Computed values

| Compound | Space group | Case | Theory | Remark | Result | lab value |
|---|---|---|---|---|---|---|
| cinnabar cadmium(II) telluride | P3₁21 | using the HgTe cell parameters | optB88-vdW | - | shear modulus (VRH average) 14.84 GPa; Young's modulus (Voigt–Reuss–Hill average) 38.12 GPa; C11 44.99 GPa; C12 16.04 GPa; C13 22.89 GPa; C33 55.40 GPa | unstrained CdTe (F-43m): shear modulus = 14.2 GPa; unstrained CdTe (zincblende, F-43m): Young's modulus = 37 GPa |
| SnSi₃CGe₃ | Cm | (100) plane strained biaxially by +0.5% | GFN1-xTB (tight binding) | - | calculated VBM–CBM gap 0.00 eV | - |
| TiTa₂NbC₄ | Cmmm | (001) plane strained biaxially by -1.6% | LDA | - | distance from titanium to the furthest atom in its first coordination sphere 2.167 angstrom; strain along the (001) plane normal 0.993 % | - |
| ordered Ga₀.₆₂₅Al₀.₃₇₅P₀.₅As₀.₅ | R3m | (101̄0) plane strained biaxially by +1% | MACE-MPA-0 (machine-learned potential) | - | average volume per atom 22.4 Å^3/atom | - |
| CsKAgInCl₆ | P4₂/mmc | - | HSE06@PBE | - | calculated VBM–CBM gap 1.42 eV | - |
| rhombohedral tetraaluminium tricarbide | - | (0001) plane strained biaxially by +3%, remaining dimensions unchanged | HSE06 | - | calculated minimum vertical band gap 2.799 eV | - |
| plumbous bromide (PbBr₂) | - | sheet | LDA | - | IP 7.02 eV | - |
| MgZn3O4 | C2/m | - | rigid-ion Morse (force field) | - | frequency of the lowest Γ-point optical mode (negative values denote imaginary frequencies) 153.3 cm^-1 | - |
| Sc₂ReO₅ | P4/n | - | r2SCAN+D3(BJ) | without LO-TO splitting | highest Γ-point phonon frequency 828 cm^-1 | - |
| dicopper sulfide (Cu₂S) | Pn3̄m | - | PBEsol | - | ρ 4.559 g/cm^3; average nearest-neighbor distance 2.111 angstrom; lattice parameter along the a axis 4.876 angstrom; avg. NN distance at the S site (4 neighbors) 2.111 angstrom | Cu2S (chalcocite, monoclinic, P21/c): density = 5.78 g/cm³ (specific gravity) |
| Ga₄Al₄N₇P | Cm | - | SCAN | doubtful: it includes the strain energy of another functional's geometry | ΔH_f -0.95 eV atom⁻¹ | - |
| ordered Cd₀.₂Zn₀.₈Te | I4̄m2 | (001) plane strained biaxially by +1.5% | PBE | - | lattice parameter along the a axis 4.497 angstrom; length of lattice vector c 30.86 angstrom; ρ 5.385 g/cm^3; average nearest-neighbor distance 2.712 angstrom; minimum distance from Te to its nearest neighbors 2.694 angstrom; distance from tellurium to the furthest atom in its first coordination sphere 2.845 angstrom | - |
| ordered In₀.₅Ga₀.₂₅Al₀.₂₅P | Cm | (001) plane strained biaxially by -2% | CHGNet 0.3.0 (machine-learned potential) | - | energy difference ΔE with respect to the unstrained lattice 2.588 meV atom⁻¹; mean in-plane stress (negative in compression) -0.722 GPa | - |
| PtNi₅ | Pmmm | uniaxially strained by -2% along [001] | PBE | - | distance from platinum to the furthest atom in its first coordination sphere 2.601 angstrom; avg. transverse strain ε_T 0.664 % | - |
| In₂PI | P3m1 | at 6 GPa | PBE+D3(BJ) | - | ΔV/V_0 -13.73 % | - |
| monoclinic aluminum orthoniobate | C2/m | uniaxially strained by +2.4% along [100] | PBEsol | - | energy difference ΔE with respect to the unstrained lattice 4.299 meV atom⁻¹; σ (uniaxial, tension positive) 5.054 GPa | - |